Calculated properties

1. GaB2As2P (Amm2): r2SCAN+rVV10 volume 20 Å³/atom
2. ordered Ta0.5Nb0.5Co3 (Fm-3m): GGA-PBEsol volume 12 Å³/atom
3. TaWTe4 (P-6m2): rev-vdW-DF2 volume 26 Å³/atom
4. Cr3MnGaAl (P4mm): r2SCAN meta-GGA volume 12 Å³/atom